## tetragonal CrCuSrAs₂ in I4̄m2
r2SCAN+rVV10 results
DOS within ~0.2 eV of E_F: 0.379 states/eV per atom
spin polarisation in the vicinity of the Fermi level: 99.10 %
highest spin moment of any atom: 3.185 μB

## TiRu2Ni3Al4 in P4mm, (110) surface, 8.4 Å film
MS-B86bl results
remark: doubtful
DOS within ~0.2 eV of E_F: 0.549 states/eV per atom

## tetragonal IrTaHf₂(110) in P4/mmm, slab thickness = 6.9 Å
PBEsol results
remark: doubtful
DOS within ~0.2 eV of E_F: 1.299 states/eV per atom

## Hf5Fe4Pd in P4/mmm
r²SCAN results
DOS within ~0.2 eV of E_F: 0.340 states/eV per atom

## tetragonal SnIn₈ in I4/mmm
LDA results
DOS within ~0.2 eV of E_F: 0.453 states/eV per atom

## monoclinic AgMo₅(100) in P2/m, slab thickness = 5.3 Å
r²SCAN results
DOS within ~0.2 eV of E_F: 0.766 states/eV per atom

## hexagonal Fe₆SiGe₂(101̄0) in P6̄2m, slab thickness = 16.7 Å
r²SCAN results
DOS within ~0.2 eV of E_F: 0.493 states/eV per atom
spin polarisation in the vicinity of the Fermi level: -49.17 %
highest spin moment of any atom: 2.878 μB

## TaNbVW in F-43m
r²SCAN results
DOS within ~0.2 eV of E_F: 1.228 states/eV per atom
mean carrier speed at the Fermi energy: 5.153 10⁵ m/s

## monoclinic Ni₈Co₄Fe(100) in C2/m, slab thickness = 3.9 Å
AM05 results
DOS within ~0.2 eV of E_F: 1.548 states/eV per atom
spin polarisation in the vicinity of the Fermi level: -78.65 %
highest spin moment of any atom: 2.606 μB

## monoclinic MoZrTi₂Se₈ in C2/m, ultrathin sheet, 2 layers thick
r²SCAN results
DOS within ~0.2 eV of E_F: 0.272 states/eV per atom
spin polarisation in the vicinity of the Fermi level: 72.91 %
highest spin moment of any atom: 1.601 μB

## tetragonal Ag₂Au₃ in I4/mmm
r²SCAN results
remark: doubtful
DOS within ~0.2 eV of E_F: 0.281 states/eV per atom

## monoclinic Ga₂Ba₃(110) in C2/c, slab thickness = 12.3 Å
r²SCAN results
DOS within ~0.2 eV of E_F: 0.800 states/eV per atom

## Ir2CoAl in P3m1
LDA results
DOS within ~0.2 eV of E_F: 1.092 states/eV per atom
mean carrier speed at the Fermi energy: 2.732 10⁵ m/s
spin polarisation in the vicinity of the Fermi level: -0.31 %
highest spin moment of any atom: 0.589 μB

## tetragonal LaMg₄Ca₃(110) in P4/mmm, slab thickness = 5.5 Å
PBEsol results
remark: doubtful
DOS within ~0.2 eV of E_F: 0.985 states/eV per atom

## monoclinic PtSeTe in P2₁/m
LDA results
DOS within ~0.2 eV of E_F: 0.345 states/eV per atom

## tetragonal SnAg₄Sb(101) in P4/mmm, slab thickness = 13.6 Å
MS1 results
remark: doubtful
DOS within ~0.2 eV of E_F: 0.336 states/eV per atom